{"compound": "the Σ7 (321)[-111] symmetric tilt grain boundary in bcc Mo", "system": "pulled along its normal at 0 K with the lateral lattice held, 30-site bicrystal 2.7 Å across at its narrowest with boundaries 13 Å apart, 450 eV cutoff, strain counted from the clean bicrystal's length, tension positive", "method": "PBEsol", "normal stress σ_n (ε = 12%) [GPa]": 21.9}